PET-OMAD-S (machine-learned potential) gives intermetallic MoNbAl2 [P4/mmm, no. 123] (remark: doubtful: the cell is unstable against strain in DFT) a stiffness matrix element C11 of 157.6 GPa, a stiffness matrix element C12 of 205.2 GPa, a stiffness matrix element C13 of 117.9 GPa, a stiffness matrix element C33 of 225.8 GPa and a stiffness matrix element C44 of 93.99 GPa. PET-OMat-S (machine-learned potential) predicts that Ga2AlNSb2 [P3m1] (remark: doubtful: the cell is unstable against strain in DFT) has a stiffness matrix element C11 of 10.19 GPa, a stiffness matrix element C12 of 90.65 GPa, a stiffness matrix element C13 of 37.30 GPa, a stiffness matrix element C33 of 107.7 GPa and a stiffness matrix element C44 of 10.43 GPa. SevenNet-0 (machine-learned potential) predicts that the sodium iridium fluoride NaIrF6 [R-3m, no. 166] (remark: doubtful: the cell is unstable against strain in DFT) has a stiffness matrix element C11 of -14.55 GPa, a stiffness matrix element C12 of 61.92 GPa, a stiffness matrix element C13 of 20.67 GPa, a stiffness matrix element C33 of 44.28 GPa and a stiffness matrix element C44 of -2.27 GPa. PET-OMAD-S (machine-learned potential) predicts that intermetallic Ta2NbSn2 [P4/mbm, no. 127] (remark: doubtful: the cell is unstable against strain in DFT) has a stiffness matrix element C11 of -84.47 GPa, a stiffness matrix element C12 of 435.0 GPa, a stiffness matrix element C13 of 120.4 GPa, a stiffness matrix element C33 of 198.7 GPa and a stiffness matrix element C44 of 90.90 GPa. PET-OMAD-S+D3(BJ) (machine-learned potential) predicts that CsNaLiAs [R3m] has a stiffness matrix element C11 of 42.53 GPa, a stiffness matrix element C12 of 6.51 GPa, a stiffness matrix element C13 of 5.56 GPa, a stiffness matrix element C33 of 28.09 GPa and a stiffness matrix element C44 of -0.15 GPa. PET-OMat-S (machine-learned potential) gives Fe5Li [P4/mmm] a stiffness matrix element C11 of 257.4 GPa, a stiffness matrix element C12 of 24.41 GPa, a stiffness matrix element C13 of 51.18 GPa, a stiffness matrix element C33 of 167.0 GPa and a stiffness matrix element C44 of 39.09 GPa. PET-OMat-S (machine-learned potential) predicts that Na2LiSbSe4 [I-4, no. 82] (remark: doubtful: the cell is unstable against strain in DFT) has a stiffness matrix element C11 of 37.89 GPa, a stiffness matrix element C12 of 13.95 GPa, a stiffness matrix element C13 of 17.07 GPa, a stiffness matrix element C33 of 13.49 GPa and a stiffness matrix element C44 of 8.66 GPa. MACE-MPA-0 (machine-learned potential) gives intermetallic TiIrCu [I4mm, no. 107] (remark: doubtful: the cell is unstable against strain in DFT) a stiffness matrix element C11 of 176.4 GPa, a stiffness matrix element C12 of 193.2 GPa, a stiffness matrix element C13 of 120.6 GPa, a stiffness matrix element C33 of 298.2 GPa and a stiffness matrix element C44 of 89.84 GPa. SevenNet-0+D3(BJ) (machine-learned potential) predicts that the lanthanum indium iron oxide La2InFeO6 [R-3, no. 148] (remark: not the ground state) has a stiffness matrix element C11 of 229.0 GPa, a stiffness matrix element C12 of 154.5 GPa, a stiffness matrix element C13 of 90.78 GPa, a stiffness matrix element C33 of 213.0 GPa and a stiffness matrix element C44 of 18.88 GPa. PET-OMat-S (machine-learned potential) predicts that intermetallic TiMo4Al3 [I4/mmm, no. 139] (remark: doubtful: the cell is unstable against strain in DFT) has a stiffness matrix element C11 of 154.9 GPa, a stiffness matrix element C12 of 252.9 GPa, a stiffness matrix element C13 of 128.9 GPa, a stiffness matrix element C33 of 250.1 GPa and a stiffness matrix element C44 of 78.79 GPa.